DFT results

Formula; Space group; Method; Remark; Enthalpy of mixing ΔH_mix from the P4/mmm end members Mg2Cd2S3Se and Mg2Zn2S3Se [meV/atom]
Mg2ZnCdS3Se; P4/mmm; PET-OMat-S (machine-learned potential); doubtful: the cell and its end members may not have kept one structure; 21.59